DFT results

Crystal & Space group & Theory & Electron effective mass m* [m0] \\
\hline
LiBiF$_4$ & R$\bar{3}$m & LDA & 1.29 \\